According to SCAN+rVV10, MgTa$_2$O$_6$ (P4$_2$/mnm) (-1.5% biaxial strain in the (001) plane) has an electron effective mass of 1.41 m_0.

According to GFN1-xTB (tight binding), AlB$_4$N$_5$ (I$\bar{4}$) (+3% uniaxial strain along [001], other dimensions held) has an electron effective mass of 1.68 m_0.

According to SCAN, KBe$_2$BO$_3$Cl$_2$ (R32) has an electron effective mass of 0.49 m_0.

According to r2SCAN, Zn$_2$Ga$_3$AlO$_8$ (R$\bar{3}$m) (+1.8% shear strain between [1-100] and [0001]) has an electron effective mass of 0.28 m_0.